DFT results

orthorhombic Mg2(SeO3)F2 (Pnma) by DFT (r2SCAN) => √⟨u²⟩ per Cartesian component for Mg at 0 K 0.050 Å, √⟨u²⟩ per Cartesian component for Se at 0 K 0.036 Å, √⟨u²⟩ per Cartesian component for O at 0 K 0.057 Å, √⟨u²⟩ per Cartesian component for F at 0 K 0.059 Å
orthorhombic CoRu (Pmma) by DFT (r2SCAN) => √⟨u²⟩ per Cartesian component for Co at 0 K 0.039 Å, √⟨u²⟩ per Cartesian component for Ru at 0 K 0.032 Å
cubic Ba2PdZrO6 (Fm-3m) by DFT (r2SCAN) => √⟨u²⟩ per Cartesian component for Ba at 0 K 0.034 Å, √⟨u²⟩ per Cartesian component for Pd at 0 K 0.027 Å, √⟨u²⟩ per Cartesian component for Zr at 0 K 0.031 Å, √⟨u²⟩ per Cartesian component for O at 0 K 0.058 Å
rhombohedral BaNi2(AsO4)2 (R-3) by r2SCAN+U => √⟨u²⟩ per Cartesian component for Ba at 0 K 0.042 Å, √⟨u²⟩ per Cartesian component for Ni at 0 K 0.039 Å, √⟨u²⟩ per Cartesian component for As at 0 K 0.034 Å, √⟨u²⟩ per Cartesian component for O at 0 K 0.057 Å
tetragonal CuCd2InS4 (I-42m) by DFT (r2SCAN) => √⟨u²⟩ per Cartesian component for Cu at 0 K 0.056 Å, √⟨u²⟩ per Cartesian component for Cd at 0 K 0.046 Å, √⟨u²⟩ per Cartesian component for In at 0 K 0.042 Å, √⟨u²⟩ per Cartesian component for S at 0 K 0.052 Å
orthorhombic RbCdCl3 (Pnma) by r2SCAN+rVV10 => √⟨u²⟩ per Cartesian component for Rb at 0 K 0.054 Å, √⟨u²⟩ per Cartesian component for Cd at 0 K 0.046 Å, √⟨u²⟩ per Cartesian component for Cl at 0 K 0.061 Å
half-Heusler LuNiSb (F-43m) by DFT (r2SCAN) => √⟨u²⟩ per Cartesian component for Lu at 0 K 0.031 Å, √⟨u²⟩ per Cartesian component for Ni at 0 K 0.042 Å, √⟨u²⟩ per Cartesian component for Sb at 0 K 0.033 Å
orthorhombic MgNiGe (Pnma) by DFT (r2SCAN) => √⟨u²⟩ per Cartesian component for Mg at 0 K 0.059 Å, √⟨u²⟩ per Cartesian component for Ni at 0 K 0.045 Å, √⟨u²⟩ per Cartesian component for Ge at 0 K 0.041 Å
cubic Ba2CoTeO6 (Fm-3m) by r2SCAN+U => √⟨u²⟩ per Cartesian component for Ba at 0 K 0.034 Å, √⟨u²⟩ per Cartesian component for Co at 0 K 0.041 Å, √⟨u²⟩ per Cartesian component for Te at 0 K 0.027 Å, √⟨u²⟩ per Cartesian component for O at 0 K 0.059 Å
hexagonal WTeSe (P-6m2) by r2SCAN+rVV10 => √⟨u²⟩ per Cartesian component for W at 0 K 0.029 Å, √⟨u²⟩ per Cartesian component for Te at 0 K 0.033 Å, √⟨u²⟩ per Cartesian component for Se at 0 K 0.037 Å
monoclinic SrCoAs2O7 (P2_1/c) by r2SCAN+U => √⟨u²⟩ per Cartesian component for Sr at 0 K 0.042 Å, √⟨u²⟩ per Cartesian component for Co at 0 K 0.043 Å, √⟨u²⟩ per Cartesian component for As at 0 K 0.036 Å, √⟨u²⟩ per Cartesian component for O at 0 K 0.060 Å
tetradymite-type Bi2TeSe2 by r2SCAN+rVV10 => √⟨u²⟩ per Cartesian component for Bi at 0 K 0.038 Å, √⟨u²⟩ per Cartesian component for Te at 0 K 0.040 Å, √⟨u²⟩ per Cartesian component for Se at 0 K 0.046 Å
monoclinic Mn2SnS6 (C2/m) by r2SCAN+rVV10 => √⟨u²⟩ per Cartesian component for Mn at 0 K 0.043 Å, √⟨u²⟩ per Cartesian component for Sn at 0 K 0.039 Å, √⟨u²⟩ per Cartesian component for S at 0 K 0.050 Å
BaZn5 (Cmcm) by DFT (r2SCAN) => √⟨u²⟩ per Cartesian component for Ba at 0 K 0.041 Å, √⟨u²⟩ per Cartesian component for Zn at 0 K 0.048 Å
Ni4Ge3Si (P21/m) by DFT (r2SCAN) => √⟨u²⟩ per Cartesian component for Ni at 0 K 0.041 Å, √⟨u²⟩ per Cartesian component for Ge at 0 K 0.039 Å, √⟨u²⟩ per Cartesian component for Si at 0 K 0.048 Å
Bi2Sn2Te5 (P-3m1) by r2SCAN+rVV10 => √⟨u²⟩ per Cartesian component for Bi at 0 K 0.038 Å, √⟨u²⟩ per Cartesian component for Sn at 0 K 0.046 Å, √⟨u²⟩ per Cartesian component for Te at 0 K 0.042 Å
ilmenite-type ZnSnO3 (R-3) by DFT (r2SCAN) => √⟨u²⟩ per Cartesian component for Zn at 0 K 0.043 Å, √⟨u²⟩ per Cartesian component for Sn at 0 K 0.031 Å, √⟨u²⟩ per Cartesian component for O at 0 K 0.053 Å
rhombohedral Ba7Rh(BO3)6 (R-3) by DFT (r2SCAN) => √⟨u²⟩ per Cartesian component for Ba at 0 K 0.039 Å, √⟨u²⟩ per Cartesian component for Rh at 0 K 0.032 Å, √⟨u²⟩ per Cartesian component for B at 0 K 0.055 Å, √⟨u²⟩ per Cartesian component for O at 0 K 0.062 Å
tetragonal RaAc2PtO5 (P4/mbm) by DFT (r2SCAN) => √⟨u²⟩ per Cartesian component for Ra at 0 K 0.036 Å, √⟨u²⟩ per Cartesian component for Pt at 0 K 0.028 Å, √⟨u²⟩ per Cartesian component for Ac at 0 K 0.029 Å, √⟨u²⟩ per Cartesian component for O at 0 K 0.062 Å
CaAl2Si2-type BaCd2As2 (P-3m1) by r2SCAN+rVV10 => √⟨u²⟩ per Cartesian component for Ba at 0 K 0.039 Å, √⟨u²⟩ per Cartesian component for Cd at 0 K 0.043 Å, √⟨u²⟩ per Cartesian component for As at 0 K 0.043 Å
tetragonal GaGeMoO6 (P4_2nm) by r2SCAN+U => √⟨u²⟩ per Cartesian component for Ga at 0 K 0.035 Å, √⟨u²⟩ per Cartesian component for Ge at 0 K 0.033 Å, √⟨u²⟩ per Cartesian component for Mo at 0 K 0.030 Å, √⟨u²⟩ per Cartesian component for O at 0 K 0.051 Å
zinc-blende ZnS (F-43m) by DFT (r2SCAN) => √⟨u²⟩ per Cartesian component for Zn at 0 K 0.047 Å, √⟨u²⟩ per Cartesian component for S at 0 K 0.049 Å
wurtzite BP (P6_3mc) by DFT (r2SCAN) => √⟨u²⟩ per Cartesian component for B at 0 K 0.051 Å, √⟨u²⟩ per Cartesian component for P at 0 K 0.039 Å
NaGdO2 (I41/amd) by DFT (r2SCAN) => √⟨u²⟩ per Cartesian component for Na at 0 K 0.069 Å, √⟨u²⟩ per Cartesian component for Gd at 0 K 0.031 Å, √⟨u²⟩ per Cartesian component for O at 0 K 0.057 Å